Compound, Space group, System, experiment, Theory, Remark, Result
CrS4Ta, P-6m2, -, -, rev-vdW-DF2, -, elastic stiffness constant C33 55.95 GPa; elastic stiffness constant C44 11.03 GPa; isotropic Poisson ratio (VRH) 0.260
AlAs, -, shear strain of +2.25% between the [110] and [001] directions, "unstrained AlAs (zincblende, F-43m): smallest direct gap 3.02 eV (300 K)", GW (G0W0@PBE), -, computed smallest direct gap 2.596 eV
Li5Sb, R32, -, -, PET-MAD-S 1.6 (machine-learned potential), -, V/N 18.2 Å3/atom
ordered Na0.25Cs0.75H, Pmmm, -, -, GGA-PBE, without LO-TO splitting, highest Γ-point phonon frequency 765 cm^-1